Within hybrid DFT (HSE06), MgFeS2O8 (C2/m) (superlattice, 1/1 stacking) is found to have a calculated band gap of 4.30 eV.
An atomically thin sheet of ordered In0.5Ga0.5S0.5Se0.5 (bilayer, one layer rotated by 180°, Se directly above S) was studied in DFT (LDA), where its calculated band gap equals 0.99 eV.